First-principles data

- NbV6Mo2, (001) film, about 9 Å thick (on the ordered crystal's own axes), with Ta for the outermost V: SG4 density of states within about 0.2 eV of the Fermi energy 1.315 states/eV per atom